Calculated properties

We ran r2SCAN+rVV10 on the Cr adatom on single-layer 1T-HfS$_2$ (remark: this method missed its lab check on barriers; may depend on the cell and k-mesh) and found that its activation energy for adatom hopping along the easiest direction is 0.554 eV.
We ran r2SCAN+rVV10 on a Nb monomer on Mo(211) (remark: this method missed its lab check on barriers; the slab's magnetism may be an artefact) and found that its activation energy for adatom hopping along the easiest direction is 0.501 eV and its adatom–substrate atom exchange barrier is 1.321 eV.
We ran RPBE on a single molybdenum adatom on the (0001) surface of ruthenium with quarter-monolayer iodine coverage (remark: not checked against measurements; the added element's arrangement is assumed) and found that its activation energy for adatom hopping along the easiest direction is 0.518 eV.
When a Ga monomer on Cu(100) is calculated with r2SCAN+rVV10 (remark: this method missed its lab check on barriers), the activation energy for adatom hopping along the easiest direction is 0.465 eV and the adatom–substrate atom exchange barrier is 0.797 eV.
We ran RPBE on a single Co adatom on Ir(111) with a quarter monolayer of Cl (remark: not checked against measurements; it has partly or wholly broken a bond of the surface; the added element's arrangement is assumed) and found that its activation energy for adatom hopping along the easiest direction is 0.292 eV.
We ran GGA-PBEsol on a single Co adatom on Pt(111) with a quarter monolayer of S (remark: not checked against measurements; the added element's arrangement is assumed) and found that its activation energy for adatom hopping along the easiest direction is 0.603 eV.